formula, space group, case, functional, result
AuCuSn2, "Imm2, No. 44", -1% (010) biaxial strain, SevenNet-0 (machine-learned potential), E_strain 1.175 meV atom⁻¹; mean in-plane normal stress in the tension-positive convention -0.867 GPa
SnSi2Ge3, "I-4m2, No. 119", under +3.6% shear between [100] and [001], revPBE, E_strain 5.178 meV atom⁻¹; shear stress 1.824 GPa
ordered In0.5Ga0.5Se, "I222, No. 23", "+2% biaxial strain in (001), no Poisson relaxation", PET-MAD-S 1.6 (machine-learned potential), E_strain 4.815 meV atom⁻¹; mean in-plane normal stress in the tension-positive convention 1.396 GPa
MgZn2O3, "P3m1, No. 156", +0.75% (0001) biaxial strain, DFT (PBE), E_strain 0.935 meV atom⁻¹; mean in-plane normal stress in the tension-positive convention 1.497 GPa